Indium at the silicon position (In$_{\mathrm{Si}}$) in 4H-carborundum (4H polytype, charge 0, spin 1/2, on the hexagonal site of Si, about C1 symmetry, nucleus: C with 3 Si at 1.84 to 1.86 Å and 1 In at 2.13 Å, 3.47 Å from the atom with the most spin) was studied in HSE06, where its A(¹³C) principal value (smallest in magnitude) equals -3.35 MHz, its A(¹³C) principal value (second largest in magnitude) equals -3.63 MHz, its ¹³C hyperfine principal value A$_{zz}$ (largest in magnitude) equals 50.7 MHz and its core-polarization correction to the ¹³C Fermi-contact hyperfine coupling equals -21.0 MHz.